* LaCl₃(101̄0) slab, reaction La* + 3 Cl* + 2 CH4(g) → La vacancy + LaCl(CH3)2(g) + 2 HCl(g) at a top La atom (originally bonded to 8 Cl), surface unit cell of 1.96 nm²: r2SCAN+rVV10 (remark: this method missed its lab check on which materials etch) overall reaction energy per atom removed 10.50 eV
* fluorinated α-Al₂O₃(0001) with 15.3 F/nm², reaction Al* + 3 F* + H2O(g) → Al vacancy + AlF2(OH)(g) + HF(g) at a top Al atom (originally bonded to 3 O and 3 F), surface unit cell of 1.37 nm²: ωB97M-V//r2SCAN+rVV10 (remark: r2SCAN+rVV10 missed its lab check on which materials etch) overall reaction energy per atom removed 5.10 eV
* SnF4(001), reaction Sn* + 4 F* + 2 HCl(g) → Sn vacancy + SnF2Cl2(g) + 2 HF(g) at a top Sn atom (originally bonded to 6 F), 1.65 nm² cell: r2SCAN+rVV10 (remark: this method missed its lab check on which materials etch) overall reaction energy per atom removed 3.77 eV
* solid MgO (space group Fm-3m), etch reaction MgO(s) + 2 Htfac(g) → Mg(tfac)2(g) + H2O(g) (tfac = trifluoroacetylacetonate): ωB97M-V//r2SCAN+rVV10 (remark: only r2SCAN+rVV10 has a lab check's verdict) overall reaction energy per atom removed 0.14 eV